{"formula": "tetragonal Ti2Pt2GaSb", "sg": "No. 122", "case": "(110) face, film thickness 4.3 Å", "xc": "WC", "work function [eV]": 3.9}
{"formula": "tetragonal Ti3FeIr2", "sg": "No. 123", "case": "(101) face, film thickness 11.2 Å", "xc": "DFT (r2SCAN)", "work function [eV]": 3.6}
{"formula": "AlSnS2", "sg": "R-3m", "case": "(11-20) surface, 8.6 Å film", "xc": "BLYP", "work function [eV]": 5.0}
{"formula": "NbV4W5", "sg": "P4/mmm", "case": "(110) surface, 6.5 Å film", "xc": "DFT-LDA", "work function [eV]": 4.6}
{"formula": "TaPd2", "case": "(001)-oriented slab, around 12 Å in thickness", "xc": "DFT-LDA", "work function [eV]": 5.5}
{"formula": "orthorhombic FeCoNi3", "sg": "No. 63", "case": "(001) face, film thickness 6.9 Å", "xc": "hybrid DFT (HSE06)", "remark": "doubtful: the run may have ended in a false, metastable or unconverged electronic or spin state", "work function [eV]": 4.3}
{"formula": "hexagonal Mo3Ru2Ni", "sg": "No. 187", "case": "(11-20) face, film thickness 8.2 Å", "xc": "HISS", "work function [eV]": 4.1}
{"formula": "tetragonal Ga2Sn2Bi", "sg": "No. 139", "case": "(101) face, film thickness 11.2 Å", "xc": "DFT (PBEsol)", "work function [eV]": 4.2}
{"formula": "RuO3", "sg": "P6322", "case": "(11-20) surface, 9.4 Å film", "xc": "HSE12", "work function [eV]": 7.3}
{"formula": "tetragonal Ti4RhCo", "sg": "No. 123", "case": "(101) face, film thickness 11.4 Å", "xc": "DFT (r2SCAN)", "work function [eV]": 3.2}
{"formula": "CaGe3", "case": "(101)-oriented slab, around 13 Å in thickness", "xc": "HSE12s", "remark": "doubtful: this k-mesh is coarse for a metal", "work function [eV]": 4.1}
{"formula": "tetragonal Ir2ZnGa", "sg": "No. 123", "case": "(110) face, film thickness 12.7 Å", "xc": "HISS", "work function [eV]": 5.0}
{"formula": "orthorhombic TiIrGe", "sg": "No. 62", "case": "(010) face, film thickness 5.9 Å", "xc": "DFT (PBEsol)", "work function [eV]": 4.5}
{"formula": "TaNbW2", "sg": "P4/mmm", "case": "(110) surface, 6.8 Å film", "xc": "HSEsol+SOC", "work function [eV]": 5.0}
{"formula": "SrCa2Ga2", "sg": "P4/mbm", "case": "(101) surface, 7.7 Å film", "xc": "DFT (r2SCAN)", "work function [eV]": 2.8}
{"formula": "orthorhombic HfTi3Si4", "sg": "No. 26", "case": "(110) face, film thickness 8.3 Å", "xc": "hybrid DFT (HSE06)", "work function [eV]": 3.7}